First-principles data

Q: What does r2SCAN+rVV10//rev-vdW-DF2 give for the reaction Rh(cyclo[CCHCHCHCH])(CO)2* → Rh(CO)2* + cyclo[CCHCHCHCH]* on Rh(211) (remark: this method puts whole depositions too far uphill; the slab's lower magnetic state isn't used)?
A: The reaction energy (each species adsorbed separately) is -0.35 eV.

Q: What does r2SCAN+rVV10//rev-vdW-DF2 give for the splitting of surface-bound AlCl into adsorbed aluminum and chlorine atoms on Mo(321) (remark: this method puts whole depositions too far uphill)?
A: The reaction energy (each species adsorbed separately) is -0.50 eV.